crystal & space group & system & functional & remark & result \\
\hline
α-cristobalite SiO₂(101) slab with single (Q3) silanols at a coverage of 4.9 nm⁻² & - & O atom (in C2H6ClO3Si; bonded to 2 O) of the adsorbed product of the step O-SiMe2Cl* + O3 → O-SiMeCl(OOOMe)* (earlier: SiMe2Cl2 binds at O-H and loses Cl as HCl), θ = 0.61 nm⁻² & r2SCAN on r2SCAN+rVV10 geometries & the product may have lower forms & ground-state q_Bader(O) -0.07 e \\
cubic boron monoarsenide & F4̄3m & (As_{B}–V_{B}) defect complex, charge-state-specific ground-state geometry & r2SCAN & not checked against measurements & lowest principal value of the defect elastic dipole, q = -1, Fermi energy at the valence-band maximum (expansion positive) 6.5 eV; intermediate principal double-force moment of the defect (elastic dipole, positive = expansive), charge -1, Fermi level at the top of the valence band 12.6 eV; largest principal value of the elastic dipole tensor in charge state -1 with the Fermi level at the VBM (positive for lattice expansion) 14.9 eV \\
amorphous InGaZnO4 & - & O atom (bonded to 2 In, 1 Ga and 1 Zn; 3.24 Å from the defect) at an O vacancy holding one H (charge -1; as H on metal; the missing O was bonded to 1 In and 2 Ga; nearest metals Ga at 1.7 Å, Ga at 1.8 Å, In at 2.4 Å, Zn at 2.8 Å and Zn at 3.2 Å) & LAK on r2SCAN geometries & such values missed their lab check; a learned potential made the glass; metals trap two of the electrons, and in HSE06 such forms are almost never as stable as charge +1 & ¹⁷O quadrupolar coupling constant C_Q -1.65 MHz \\
nickel monoaluminide (NiAl) & Pm3̄m & Re diffusion via vacancies, occupying the Ni lattice site, associated with a missing Ni atom & r2SCAN & not checked against measurements & solute–vacancy binding energy (positive = attractive) 0.08 eV \\
β-Si3N4(0001) with 6.0 NH2 and 6.0 NH per nm² & - & etch step (*N)2(*NH)SiH + HF(g) + H2O(g) → (*N)2(*NH)SiF + H2(g) + H2O(g) (HF replacing H, with H2O as the proton's relay), 1.50 nm² cell & rev-vdW-DF2//r2SCAN+rVV10 & r2SCAN+rVV10 missed its lab check on barriers; a higher saddle may lie on the way & barrier height ΔE‡ above the adsorbed pre-reaction complex 1.95 eV \\
amorphous gallium zinc oxide with an atomic Ga:Zn ratio of 1:2 & - & O atom (bonded to 4 Zn; 3.96 Å from the defect) at interstitial H (charge +1; as a hydroxyl; nearest metals Ga at 2.4 Å, Zn at 2.5 Å, Zn at 2.6 Å, Zn at 2.8 Å and Ga at 2.9 Å) & r2SCAN & such values missed their lab check; a learned potential made the glass; includes a lasting rearrangement of the glass; the sign means little, as η is near 1 & ¹⁷O quadrupolar coupling constant C_Q -1.45 MHz; EFG asymmetry parameter η 0.93 \\
adsorbed SiH₃CH₃ → adsorbed SiH₂CH₃ + adsorbed H on Ni/Si-terminated NiSi(111) bearing 1.9 Me-amd ligands per nm² & - & 1.54 nm² cell, Me-amd: N,N'-dimethylacetamidinate & harmonic transition-state theory on rev-vdW-DF2 & this method missed its lab check on clean surfaces' barriers; the layer rearranges into a higher form than its reference, and a lower one may exist; the search may have missed a lower arrangement of the layer & log10(k_rev/s⁻¹) at 300 °C, per site at unit coverages 1.1 \\
α-aluminum(III) oxide & R3̄c & (La_{Al}–La_{Al}) defect complex, charge -1, spin 1/2, about C1 symmetry, nucleus: O with 3 Al at 1.79 to 1.98 Å and 1 La at 2.20 Å, 2.2 Å from the atom with the most spin & HSE06 & - & ¹⁷O hyperfine coupling (Axx + Ayy + Azz)/3 -44.3 MHz; axial component of the ¹⁷O hyperfine tensor, (A∥ − A_iso)/2 -6.18 MHz; ¹⁷O quadrupole coupling constant 3.74 MHz; EFG asymmetry parameter η 0.74; atomic spin population (Voronoi partitioning) 0.095 electrons; site-projected net spin of s character (PAW sphere) 0.005 electrons \\
loss of one H atom from adsorbed CH₃CH₂I to the Ru(0001) surface, leaving CH₃CHI* and H*, at a C₂H₅ precoverage of 4.9 per nm² & - & supercell area of 1.02 nm² & r2SCAN+rVV10//rev-vdW-DF2 & the same calculation in rev-vdW-DF2 missed its lab check on clean surfaces' barriers; the layer has a lower arrangement that the search missed; the barrier may be too high, as the path starts above the reactants' lowest state; the layer rearranges into a higher form than its reference, and a lower one may exist; the search may have missed a lower arrangement of the layer; a reactant or product has no intact minimum; the clean surface's value is doubtful & difference in gas-referenced transition-state energy between the covered and clean surfaces (covered − clean) 1.97 eV \\
moly disilicide (MoSi₂) & I4/mmm & Hᵢ, most favorable position, H surrounded by 2 Si and 2 Mo atoms, with respect to H in gaseous H₂ & PBEsol on rescaled r2SCAN geometries & not checked against measurements & dissolution energy neglecting zero-point vibrations 0.98 eV; zero-point-corrected dissolution energy (zero-point term from r²SCAN) 1.07 eV \\
tetragonal strontium titanium trioxide & I4/mcm & Ru_{Ti}, net magnetization 1 μB (q = -1), 0 μB (q = -2) & HSE06 & depends on the cell's size; may include a distortion of the host itself & generalised configuration coordinate offset ΔQ between the -1 and -2 charge states 1.44 amu^½ Å; maximum displacement of any atom between the q = -1 and q = -2 geometries 0.06 Å \\
bare Mo(110) & - & band of the antisymmetric C-H stretch of CH3 bonded to three Mo (the higher in wavenumber of 2 such; one mode per cell) at the reacting site after the step NMe2* → NMe* + CH3* (earlier: NMe2 is adsorbed alone), 1.1 nm² cell & PBEsol & such values missed their lab check in r2SCAN+rVV10; the product may have lower forms & harmonic frequency 2726 cm^-1 \\
initially bare Si(100), with buckled dimers (p(2×2)), after adsorbing 10.2 S per nm² & - & reaction S(g) → S(surface), 1.18 nm² cell & HSE06//r2SCAN+rVV10 & r2SCAN+rVV10 missed its lab check on metals; a rebuilt layer, which a real surface needn't reach & average reaction energy from zero to this coverage -4.45 eV \\
gallium mononitride (GaN) & - & (In_{Ga}–V_{N}) defect complex, charge +2, spin 1/2, about Cs symmetry, nucleus: N with 3 Ga at 1.92 to 1.95 Å and 1 In at 2.11 Å, 2.11 Å from the atom with the most spin & DD-PBE0 on HSE06 geometries & - & a_iso(¹⁴N) 4.70 MHz; ¹⁴N anisotropic hyperfine constant b (A∥ = a + 2b) 2.68 MHz; ¹⁴N nuclear quadrupole coupling constant 0.73 MHz; atomic spin population (Voronoi partitioning) 0.050 electrons \\
HfH(NH2)Cl adsorbed on Hf/N-terminated HfN(100) & - & - & rev-vdW-DF2 & - & closest Hf(ads)–N(surf) contact 2.09 Å; shortest Hf(adsorbate)–Hf(surface) bond length 3.04 Å; closest Cl(ads)–Hf(surf) contact 2.70 Å; closest H(ads)–Hf(surf) contact 2.00 Å; closest N(ads)–Hf(surf) contact 2.33 Å; Hf-Cl bond length of the adsorbed species 2.48 Å \\
bilayer of GaSe-type Ga2SSe (S-Ga-Ga-Se from the bottom) on SnS2 in AbC AbbA stacking & - & stacking sequence read from the bottom up, capital letters denote anions, lattice-matched by strain & optB86b-vdW & not checked against measurements; sensitive to the choice of valence shells & interlayer spacing d (between the facing atomic planes) 2.997 Å \\